First-principles data

orthorhombic thorium molybdenum boride (ThMo2B6) [Immm, #71] | DFT (r2SCAN) | ΔE_f -0.56 eV per atom
orthorhombic cesium potassium telluride (CsKTe3) [Imm2, #44] | r2SCAN+rVV10 | ΔE_f -0.87 eV per atom
tetragonal radium gallium oxide (RaGa2O4) [I-4, #82] | DFT (r2SCAN) | ΔE_f -2.35 eV per atom
Ca2La2N3 [R-3m] | DFT (r2SCAN) | ΔE_f -1.24 eV per atom
MoGa3Ge [R-3m] | DFT (r2SCAN) | ΔE_f -0.07 eV per atom
tetragonal barium tantalum niobium oxide (BaTaNbO6) [P4mm, #99] | DFT (r2SCAN) | ΔE_f -3.15 eV per atom
orthorhombic radium zirconium selenide (Ra2ZrSe4) [Pbam, #55] | r2SCAN+rVV10 | ΔE_f -1.93 eV per atom
cubic indium chromium oxide (In3Cr5O12) [I2_13, #199] | r2SCAN+U | ΔE_f -2.15 eV per atom